{"compound": "InGaZnO4 (amorphous, 6.9 surface OH per nm²)", "system": "surface Ga atom (bonded to 3 O, and to N of the adsorbate; 0.9 Å below the adsorbate-free surface's top heavy atom) beside the adsorbed product of the step O-H* + O-W(NtBu)2(NMe2)* → (O)2W(NtBu)2* + HNMe2 (earlier: W(NtBu)2(NMe2)2 binds at O-H and loses NMe2 as HNMe2), surface concentration Γ = 0.86 nm⁻²", "method": "r2SCAN+rVV10", "remark": "one small patch, and a learned potential made the glass; the surface is metastable, as it has a lower form; the product may have lower forms", "minimum Ga–O bond length [Å]": 1.85, "largest bonded Ga–O distance [Å]": 1.89, "surface–adsorbate Ga–N bond length [Å]": 1.90}